Computed values

[r²SCAN+rVV10] Sc2SbS [R-3m]: formation energy = -1.58 eV/atom
[DFT-r2SCAN] LuZrSb [I4/mmm, #139]: formation energy = -0.84 eV/atom